Computed values

Compound & Space group & Case & Method & Remark & Result \\
\hline
amorphous SiO2 slab bearing 4.1 OH per square nanometer of surface & - & band of the bend of OH bonded to Si (mixed with the motion of the slab's own bonds; Si-O stretch of OH bonded to Si; the 2nd highest in wavenumber of 3 such; one mode per cell) at the reacting site before the step O-H* + Si(nPr)(OMe)3 → O-Si(OMe)3* + C3H8, 1.5 nm² cell & PBEsol & such values missed their lab check in r2SCAN+rVV10; one small patch, and a learned potential made the glass; less sure, as it couples to atoms that were held & harmonic frequency 853 1/cm \\
AlN(0001) with NH2 (θ = 3/4) and NH3 (θ = 1/4) coadsorbed on separate top-layer Al atoms & - & C atom (bonded to 3 H and C; one of 3 alike) of intact adsorbed AlEt3, coverage 1.00 per nm² & r2SCAN ΔSCF on r2SCAN+rVV10 geometries & its lab check passed, but had no case like this; the slab has an unscreened polarization field; the slab's own field lowers the top's lines by roughly 0.55 eV against the substrate's & EB(C 1s) (adsorbate-free surface E_vac = 0, calibrated to one experimental line) 288.21 eV \\
amorphous In-Ga-Zn-O (In:Ga:Zn = 1:3:2) & - & O atom (bonded to 2 Ga and 1 Zn; 3.73 Å from the defect) at an O vacancy with one H 3.9 Å away (charge -1; as H on metal; the missing O was bonded to 1 Ga and 3 Zn; the metals nearest to the vacant site are Ga at 1.6 Å, Zn at 1.6 Å, Ga at 2.0 Å, Ga at 3.2 Å and Ga at 3.3 Å) & LAK on r2SCAN geometries & such values missed their lab check; a learned potential made the glass; it may ionize in a larger cell; metals trap two of the electrons, and in HSE06 such forms are almost never as stable as charge +1 & oxygen-17 quadrupolar coupling C_Q 4.87 MHz \\
h-boron nitride & - & O_{N}-N_{B}, at the measured lattice, charge -1, atom: B with 1 O at 1.37 Å and 2 N at 1.45 Å, 1.4 Å from the defect & HSE06 ΔSCF on r2SCAN geometries & such values missed their lab check, which had only other elements & B 1s XPS chemical shift relative to the defect-free host -0.45 eV \\
germanium (Ge) & - & Au_{Ge}, at the measured lattice, charge 0, spin 1/2, about Cs symmetry, nucleus: Ge with 4 Ge at 2.44 to 2.45 Å, 2.44 Å from the atom with the most spin, mean of 2 alike & r2SCAN on HSE06 geometries & sensitive to the k-mesh; rough, as it's sensitive to the k-mesh; the isotropic part lacks core polarization & a_iso(⁷³Ge) -8.33 MHz; anisotropic ⁷³Ge hyperfine coupling constant b (A∥ = a + 2b) -2.24 MHz \\
cleavage of the Si–N bond by aqueous H2PO4⁻ in the Si(CH3)(OH)2-NHSiH3 cluster model of SiCN & - & 3 further explicit waters, etchant at 1 mol/L, associative path & ωB97M-V/SMD//B3LYP-D4 & this method missed its lab check & G_rel of the reactant complex (RC) at 25 °C, with the infinitely separated reactants set to zero 10.7 kJ mol⁻¹; ΔG_TS1 relative to the sum of the isolated reactants (Si–O bond making, T = 25 °C) 64.3 kJ mol⁻¹; ΔG(INT) vs. separated reactants (adduct, 25 °C) 17.8 kJ mol⁻¹; ΔG(isolated reactants → transition state 2) for cleavage of the Si–N bond at 25 °C 21.5 kJ mol⁻¹; relative free energy of the product complex (PC) at 25 °C, with the sum of the isolated reactants set to zero -12.0 kJ mol⁻¹ \\
NiSi & Pnma & free-standing 1.11 nm thick (001) film, 16 atomic layers, both faces Si-terminated and cut 0.59 Å above the next Ni layer, with 5.9 Cl atoms/nm² adsorbed in an ordered layer on the top face, 300 K, current along [010], by projection on atomic spheres & r2SCAN & - & ballistic conductance fraction on the Cl adatoms 1.5 %; layer-resolved ballistic conductance fraction (layer 1 from the top, Si plane) 2.7 %; layer-resolved ballistic conductance fraction (layer 2 from the top, Ni plane) 11.9 %; layer-resolved ballistic conductance fraction (layer 3 from the top, Ni plane) 8.1 %; layer-resolved ballistic conductance fraction (layer 4 from the top, Si plane) 2.2 %; layer-resolved ballistic conductance fraction (layer 5 from the top, Si plane) 2.3 % \\
Mn_5/1T-HfS2 (monolayer) & - & unreacted with the surface & PBEsol & the same calculation in r2SCAN+rVV10 missed its lab check; the flat form isn't level & E(heaped or upright) − E(flat-lying) -0.11 eV \\